Calculated properties

The reaction F* + MoCl5 → Cl* + MoFCl4 on amorphous SiO2 with 4.1 F per nm² (1.45 nm² cell) was studied in r2SCAN+rVV10 (remark: this method missed its lab check on barriers; one patch of a glass that a learned potential made; the slab has a lower form), where its ΔE‡ (from the adsorbed state) equals 1.14 eV and its ETS relative to the separated reactants equals 0.47 eV.
the gas-phase dissociative electron attachment e⁻ + SeCl(OMe) → Se(OMe)⁻ + Cl was studied in r2SCAN-D4//ωB97X-D3(BJ) (remark: not checked against measurements), where its thermodynamic threshold energy at 0 K equals 0.93 eV.